Simulation summary

Calculations on the point defect V_O in ditin trioxide (R-3) with r²SCAN+rVV10 with HSE06 band edges yield a double acceptor level (-1/-2) above Ev of 2.53 eV and a double acceptor level (-1/-2) below Ec of 0.68 eV.
With HSE06, we obtain for O vacancy in Ba2Ga6O11 (Pnnm) (site 8h at 0.18 0.55 0.16) (remark: further charges may be stable) a transition level (+2/0) above Ev of 2.86 eV and a transition level (+2/0) below Ec of 1.68 eV.
With HSE06, we obtain for the point defect F_Se in AgAlSiSe4 (I-4) a donor level (+1/0) above Ev of 1.36 eV, a donor level (+1/0) below Ec of 1.57 eV, an acceptor level (0/-1) above Ev of 1.37 eV and an acceptor level (0/-1) below Ec of 1.57 eV.
Calculations on the point defect Cl_O in H-type lanthanum pyrosilicate (P-1) (2i site at (0.06, 0.98, 0.15)) with DD-RSH-CAM yield a transition level (+1/-1) above Ev of 6.10 eV and a transition level (+1/-1) below Ec of 2.45 eV.